Simulation summary

The (110) face of Al4CuCo2 [#139] (9.8 Å thick layer) was studied in r²SCAN+rVV10 (remark: doubtful: it includes the strain energy of another functional's geometry), where its surface energy equals 1.69 J/m2.
The (11-20) face of SrNa2O2 [#164] (9.4 Å thick layer) was studied in DFT-HSE06, where its surface energy equals 0.89 J/m2.
The (001) face of Al5Ru6P [#71] (12.5 Å thick layer) was studied in DFT-HSE06 (remark: doubtful: it includes the strain energy of another functional's geometry), where its surface energy equals 2.59 J/m2.
Within DFT-r2SCAN, the (110) face of Cu2Pd3V [#123] (11.6 Å thick layer) is found to have a surface energy of 1.86 J/m2.
Within DFT-r2SCAN, the (100) surface of NiAsS [Pca21] (5.6 Å film) is found to have a surface energy of 0.53 J/m2.
Within DFT-r2SCAN, the (10-10) face of CuCs5As2 [#166] (5.3 Å thick layer) is found to have a surface energy of 0.22 J/m2.
Within DFT-PBEsol, the (11-20) surface of Cr3N [P6322] (6.9 Å film) is found to have a surface energy of 3.26 J/m2.
The (110) face of HfPbO3 [#12] (7.5 Å thick layer) was studied in DFT-r2SCAN, where its surface energy equals 0.58 J/m2.
The (100) surface of VCu3O6 [Cmc21] (7.9 Å film) was studied in DFT (LDA) (remark: doubtful: it includes the strain energy of another functional's geometry), where its surface energy equals 0.42 J/m2.
Within vdW-DF2, the (010) face of InPdCa4 [#15] (13.8 Å thick layer) (remark: doubtful: it includes the strain energy of another functional's geometry) is found to have a surface energy of 0.57 J/m2.
The (100) face of AuAsTe [#12] (11.5 Å thick layer) was studied in DFT-r2SCAN, where its surface energy equals 0.38 J/m2.
The (110) face of Ni3Pt2Fe3Mn2 [#99] (5.5 Å thick layer) was studied in HSEsol (remark: not the ground state; doubtful: it includes the strain energy of another functional's geometry), where its surface energy equals 2.06 J/m2.
The (110) face of Ni2ScSb [#225] (6.5 Å thick layer) was studied in SevenNet-0 (machine-learned potential), where its surface energy equals 0.63 J/m2.
The (10-10) surface of LiLaAg2P2 [P-3m1] (7.4 Å film) was studied in DFT-PBEsol, where its surface energy equals 1.29 J/m2.
The (110) face of GaAuCa2 [#123] (10.1 Å thick layer) was studied in DFT (LDA) (remark: doubtful: it includes the strain energy of another functional's geometry), where its surface energy equals 0.81 J/m2.
Within r²SCAN+D3(BJ)-ATM, the (100) surface of ScRhPtIn [I-4m2] (12.8 Å film) (remark: doubtful: it includes the strain energy of another functional's geometry) is found to have a surface energy of 1.80 J/m2.
Within HSEsol, the (10-10) face of Sc2S [#194] (11.9 Å thick layer) (remark: doubtful: it includes the strain energy of another functional's geometry) is found to have a surface energy of 1.35 J/m2.
The (10-10) surface of Hf6PtSe2 [P-62m] (6.4 Å film) was studied in DFT-PBEsol, where its surface energy equals 1.39 J/m2.
The (001) face of Sn4AuSb [#15] (5.9 Å thick layer) was studied in DFT-r2SCAN (remark: doubtful: it includes the strain energy of another functional's geometry), where its surface energy equals 0.26 J/m2.
Within DFT-r2SCAN, the (110) face of InRu4Hf5 [#123] (9.0 Å thick layer) is found to have a surface energy of 2.13 J/m2.
Within HISS+SOC, the (110) face of AuRhMg2 [#123] (9.1 Å thick layer) (remark: doubtful: it includes the strain energy of another functional's geometry) is found to have a surface energy of 1.30 J/m2.
Within DFT-PBEsol, the (11-20) face of Ni2SrF6 [#162] (5.2 Å thick layer) is found to have a surface energy of 0.56 J/m2.
The (110) face of Al4NiRh2Ru [#99] (6.3 Å thick layer) was studied in SevenNet-0 (machine-learned potential), where its surface energy equals 1.81 J/m2.
The (100) surface of Cs2SnBr4I2 [I4/mmm] (15.9 Å film) was studied in DFT-HSE06, where its surface energy equals 0.07 J/m2.
The (100) face of HfSc2Ge2 [#127] (3.6 Å thick layer) was studied in DFT-HSE06 (remark: doubtful: it includes the strain energy of another functional's geometry), where its surface energy equals 1.92 J/m2.
The (101) surface of CaMg5La4 [P4/mmm] (15.4 Å film) was studied in HSE03 (remark: doubtful: it includes the strain energy of another functional's geometry), where its surface energy equals 0.85 J/m2.
The (100) face of FeMnS3 [#11] (11.1 Å thick layer) was studied in MACE-MPA-0 (machine-learned potential), where its surface energy equals 0.34 J/m2.
The (010) face of ordered Ba0.5Ca0.5O [#62] (3.7 Å thick layer) was studied in DFT-PBEsol, where its surface energy equals 0.55 J/m2.
The (010) face of TlCNS [#57] (16.7 Å thick layer) was studied in TM (remark: doubtful: it includes the strain energy of another functional's geometry), where its surface energy equals 0.22 J/m2.
Within SevenNet-0 (machine-learned potential), the (100) surface of Zn2GaNO2 [Cmc21] (14.4 Å film) is found to have a surface energy of 0.67 J/m2.
Within DFT-HSE06, the (100) face of PdRb2H4 [#136] (5.8 Å thick layer) is found to have a surface energy of 0.18 J/m2.
Within DFT-PBEsol, the (11-20) face of ordered Mg0.5Cd0.5Se [#166] (3.9 Å thick layer) is found to have a surface energy of 0.47 J/m2.